Simulation summary

Crystal; Case; Theory; Remark; Δ‡G at 25 °C (greatest increase from the reactants or any preceding local minimum) [kJ/mol]
cleavage of the Si–O bond by aqueous HF2⁻ in the Si(OSiH3)F2-OSiH3 cluster model of SiO2; 1 further explicit water, etchant at 1 mol/L, a second alternative to the lowest path found, associative path; PBE0-D3(BJ)/SMD//B3LYP-D4; "this method missed its lab check; with so few waters the barrier may be far off"; 53.9
the aqueous cleavage of the Si-O bond of Si(CH3)2(OH)-OSi(OH)3 (a cluster model of a low-k organosilicate) by two HF; 3 further explicit waters, etchant at 1 mol/L, its parts already together, an alternative to the lowest path found, associative path; r2SCAN-D4/SMD//B3LYP-D4; this method missed its lab check; 64.5